[PBEsol] diffusion of the interstitial O along the coincidence interface of IrAl(110) with O-terminated α-quartz SiO2(0001), 10:6 coincidence cell, rotation angle 0°, SiO2 strained by 1.4% and -0.6% (remark: the same calculation in r2SCAN missed its lab check; an idealized interface; metastable, as the host can rebuild around the defect): point-defect segregation energy from bulk IrAl (negative if exothermic) = -3.55 eV
[HSE06 on r²SCAN geometries] amorphous In-Ga-Zn oxide (In:Ga:Zn = 4:1:1), O atom (neighbours Ga at 1.83 Å (which has 2 O), In at 2.07 Å (5 O), In at 2.08 Å (5 O); 2.58 Å from the defect) at an O vacancy holding one H (charge 0; as H on metal; the missing O was bonded to 3 In; nearest metals Ga at 2.0 Å, In at 2.3 Å, In at 2.3 Å, In at 2.6 Å and In at 3.7 Å) (remark: not checked against measurements; a learned potential made the glass; the structure isn't a minimum in HSE06; it may ionize in a larger cell; this form is never the stable one in HSE06): ¹⁷O isotropic hyperfine coupling constant = -21.4 MHz, principal ¹⁷O hyperfine coupling constant of smallest magnitude = -9.2 MHz, principal value of A(¹⁷O) with the second-largest magnitude = -9.5 MHz, largest-magnitude principal component of the oxygen-17 hyperfine interaction = -45.6 MHz